With PBEsol, we obtain for FeV2 (C2/c) (lattice fixed to that of Mn2Fe) (remark: without LO-TO splitting) a highest zone-center phonon of 398 cm⁻¹. Calculations on RuNb2 (I4/mmm) with PBEsol (remark: without LO-TO splitting) yield a highest zone-center phonon of 247 cm⁻¹. With r²SCAN, we obtain for CdSr2Sb2 (Cmc2_1) (under uniaxial strain of +1% in the [001] direction, other dimensions fixed) (remark: without LO-TO splitting) a highest zone-center phonon of 150 cm⁻¹. Calculations on Ga2Cd3 (P-3m1) (lattice fixed to that of Ag3Ga2) with HSE06 (remark: without LO-TO splitting) yield a highest zone-center phonon of 229 cm⁻¹. With r²SCAN, we obtain for Al2Ga2AsSb3 (P3m1) (under biaxial strain of +1% in the (11-20) plane) (remark: without LO-TO splitting) a highest zone-center phonon of 327 cm⁻¹. Calculations on ordered In0.25Ga0.75As (Pmm2) (under biaxial strain of +1% in the (010) plane) with GFN1-xTB (tight binding) (remark: without LO-TO splitting) yield a highest zone-center phonon of 241 cm⁻¹. With r²SCAN, we obtain for NbAlO4 (Pnc2) (uniaxial strain ε = +1.6% along [100]) (remark: without LO-TO splitting) a highest zone-center phonon of 877 cm⁻¹. Calculations on Cd3Hg2Se5 (I-4m2) (+1% uniaxial strain along [100]) with Stillinger-Weber (force field) (remark: without LO-TO splitting) yield a highest zone-center phonon of 255 cm⁻¹. With PBEsol, we obtain for GeSi2 (I4_1/amd) (uniaxial strain ε = +1% along [100]) (remark: without LO-TO splitting) a highest zone-center phonon of 482 cm⁻¹. Calculations on Al2GaFe3 (P4/mmm) (under biaxial strain of -3.6% in the (001) plane) with PET-OMat-S (machine-learned potential) (remark: without LO-TO splitting) yield a highest zone-center phonon of 343 cm⁻¹. Calculations on LiAg2In3O6 (C2/m) with PBEsol (remark: without LO-TO splitting) yield a highest zone-center phonon of 617 cm⁻¹. Calculations on TlLiMg2Se4 (Cm) with PBEsol (remark: without LO-TO splitting) yield a highest zone-center phonon of 368 cm⁻¹. With r²SCAN, we obtain for Si4GeC3 (P-43m) (-0.8% biaxial strain in the (001) plane) (remark: without LO-TO splitting) a highest zone-center phonon of 674 cm⁻¹. With LDA, we obtain for YRb3Cl6 (R-3) (remark: without LO-TO splitting) a highest zone-center phonon of 281 cm⁻¹. With PBEsol, we obtain for Al4NiSi (P4/mmm) (lattice fixed to that of PtAl4Si) (remark: doubtful; without LO-TO splitting) a highest zone-center phonon of 346 cm⁻¹. With MACE-MPA-0 (machine-learned potential), we obtain for ZnAu2SiS2Se2 (C2) (remark: without LO-TO splitting) a highest zone-center phonon of 398 cm⁻¹. With PBEsol, we obtain for AuCaSb (P6_3mc) (uniaxial strain ε = -2.4% along [1-100]) (remark: without LO-TO splitting) a highest zone-center phonon of 218 cm⁻¹. With r²SCAN, we obtain for ScAgCuCd (F-43m) (on the lattice of ScAgCuIn) (remark: without LO-TO splitting) a highest zone-center phonon of 211 cm⁻¹. Calculations on InGaNBi (Pmn2_1) (lattice fixed to that of InGaNSb) with PBEsol (remark: without LO-TO splitting) yield a highest zone-center phonon of 547 cm⁻¹. Calculations on GaFe5 (C2/m) (uniaxial strain ε = +0.8% along [010]) with PBEsol (remark: without LO-TO splitting) yield a highest zone-center phonon of 333 cm⁻¹. Calculations on Al2Ag2La (I4/mmm) with LDA (remark: without LO-TO splitting) yield a highest zone-center phonon of 351 cm⁻¹. With SevenNet-l3i5 (machine-learned potential), we obtain for ScCdGaAl (Pmmm) (on the lattice of ScZnGaAl) (remark: without LO-TO splitting) a highest zone-center phonon of 295 cm⁻¹. Calculations on Si2CSn (Fmm2) (under biaxial strain of +3% in the (010) plane) with PET-OMAD-S (machine-learned potential) (remark: without LO-TO splitting) yield a highest zone-center phonon of 655 cm⁻¹. With PBEsol, we obtain for SnTi6Sb2 (P-62m) (remark: without LO-TO splitting) a highest zone-center phonon of 315 cm⁻¹.